crystal; symmetry; theory; result
RbFe₂AuBr₈ (rubidium iron gold bromide); P1̄; r2SCAN+U+rVV10 shifted to the HSE06 gap; "RI at 589 nm (36° from the c axis) 2.18; refractive index at 589 nm in a direction 27° from the b axis 2.19; principal refractive index at 589 nm (14° from a) 2.35"
K₂Os(OH)₆; P1̄; r2SCAN shifted to the HSE06 gap; "n(589 nm) nearly ⊥ bc 1.76; RI at 589 nm (50° from the c axis) 1.78; refractive index at 589 nm in a direction 28° from the b axis 1.83"
SrPtIO₆; P312; r2SCAN shifted to the HSE06 gap; "ordinary refractive index at 589 nm 2.29; index of refraction along c at a wavelength of 589 nm 1.86"
K₈Br₄Cl₃; C2/m; r2SCAN+rVV10 shifted to the HSE06 gap; "principal refractive index at 589 nm (5° from a) 2.08; refractive index at 589 nm for light polarized along b 2.31; n (λ = 589 nm, E nearly ⊥ ab) 2.39"
RbUReO₆ (rubidium uranium rhenium oxide); Imm2; r2SCAN+U shifted to the HSE06 gap; 589 nm refractive index 1.57
Ag₂MgCl₆ (silver magnesium chloride); P2₁/c; r2SCAN+rVV10 shifted to the HSE06 gap; 589 nm refractive index 1.77
Sr₂TcO₃N; Cmcm; r2SCAN shifted to the HSE06 gap; 589 nm refractive index 2.08
Cs2MnICl6; I4/mmm; r2SCAN+U+rVV10 shifted to the HSE06 gap; "589 nm refractive index 1.57; α at 589 nm (direct transitions only) 31 per μm"
KAgPO₄; Pna2₁; r2SCAN shifted to the HSE06 gap; 589 nm refractive index 1.94
Ba₃Sr₃Sb₄As₂; P6̄2m; r2SCAN+rVV10 shifted to the HSE06 gap; 589 nm refractive index 3.16
FePdTeO₆; P4₂nm; r2SCAN+U shifted to the HSE06 gap; 589 nm refractive index 1.82
Ag₃BiF₇ (silver bismuth fluoride); Cm; r2SCAN shifted to the HSE06 gap; 589 nm refractive index 1.38